DFT results

aqueous [Ti(H3SiO4)2(OH)3(H2O)]⁻, octahedral, singlet, ligand bound by 2 O, protonated at O ×6; ligand, in any protonation state: silicate | B3LYP-D4/C-PCM with no outer waters | internuclear distance between the most positively charged H and the O bonded to it: 0.970 Å | zero-point vibrational energy (ZPVE): 419.9 kJ/mol | titanium coordination number (CN): 6
aqueous [Ag(C2HO4)(H2O)2] complex, distorted T-shaped, singlet, ligand bound by 1 carboxyl O, protonated at carboxyl O; ligand, in any protonation state: oxalate | B3LYP-D4/C-PCM with no outer waters | internuclear distance between the most positively charged H and the O bonded to it: 0.971 Å | zero-point vibrational energy (ZPVE): 223.7 kJ/mol | silver coordination number (CN): 3
aqueous [Mo(C2H6O7P2)(H2O)4]⁺ ion, octahedral, quartet, ligand bound by 2 phosphoryl O, protonated at alcohol O and phosphoryl O ×2; ligand, in any protonation state: 1-hydroxyethane-1,1-diphosphonate | B3LYP-D4/C-PCM with no outer waters | internuclear distance between the most positively charged H and the O bonded to it: 0.973 Å | zero-point vibrational energy (ZPVE): 548.2 kJ/mol | molybdenum coordination number (CN): 6
aqueous [Ir(C6H5N3)(OH)(H2O)4]²⁺, octahedral, singlet, ligand bound by 1 ring N, protonated at ring N; ligand, in any protonation state: benzotriazole | B3LYP-D4/C-PCM with no outer waters | internuclear distance between the most positively charged H and the O bonded to it: 0.975 Å | zero-point vibrational energy (ZPVE): 595.4 kJ/mol | iridium coordination number (CN): 6